DFT results

- ZnCN2 in No. 122: r2SCAN modulus of elasticity in shear 24 GPa, elastic modulus 65 GPa
- Li2Mn3F8 in P-1: r2SCAN+U modulus of elasticity in shear 27 GPa, elastic modulus 71 GPa
- Hf36Cl in P-3m1, no spin: r2SCAN density 13.04 g cm⁻³, cohesive energy 6.25 eV atom⁻¹, density of states at the Fermi energy 0.63 per eV per atom
- Bi4Pt3Se2 in No. 157: r2SCAN+rVV10 enthalpy of formation -0.28 eV atom⁻¹
- ZrGeTe in No. 129: rev-vdW-DF2 specific surface energy of the easiest face in its most favourable termination 0.36 J m⁻², work function of the most stable termination of the lowest-energy surface 4.92 eV
- AgMg2Sc in No. 225: r2SCAN modulus of elasticity in shear 33 GPa, elastic modulus 82 GPa
- Y3Ag2Al3 in Cmcm, interstitial He: r2SCAN (remark: in a cell of 32 atoms) He–host binding energy for a single guest atom -1.03 eV, lattice volume expansion due to a single helium interstitial 3.3 Å^3
- Cu5Au in Cmmm: r2SCAN enthalpy of formation -0.02 eV atom⁻¹
- NbPrSrBaO6 in No. 2: HSEsol (remark: 4f levels left out) computed E_gap 4.66 eV
- Ca3AlSb3 in Pnma: r2SCAN+rVV10 density 4.15 g cm⁻³, formation energy with respect to competing phases -13 meV per atom, cohesive energy 3.70 eV atom⁻¹; vs lab value: density 4.14 g/cm³ (orthorhombic, calculated from X-ray cell)
- Sn15Pt16CrMg32 in No. 42: r2SCAN enthalpy of formation -0.58 eV atom⁻¹
- Ba2LaTaO6 in C2/m: r2SCAN computed minimum direct band gap 4.24 eV
- anti-NiAs-type RhB(10-12): the study of adsorption in the RPA (on RPBE's orbitals and structures) RPA energy of atop CO relative to its most stable non-atop site -0.35 eV
- Eu2GaSi in Amm2: r2SCAN+rVV10 highest magnetic moment on any atom 6.82 Bohr magnetons, magnetic polarization J 0.00 T, abs((N_↑ − N_↓)/(N_↑ + N_↓)) at E_F 0.00 %, E(lowest non-FM order) − E(FM) -12 meV per magnetic atom
- Pd2As(30-32) in No. 189: r2SCAN work function 4.75 eV
- PbZn16Si16Sb31(4 0 -1) in No. 5: r2SCAN γ_surf 0.68 J m⁻²